Mg₂Br₃F, nanosheet
functional: r2SCAN
remark: doubtful
ionisation energy: 6.6 eV

CoRh₂O₄ (cobalt rhodite) in Fd3̄m, +1% biaxial strain parallel to (001)
functional: PBEsol
remark: doubtful: the gap is so narrow that the bands may be inverted
average electron effective mass: 0.36 m_0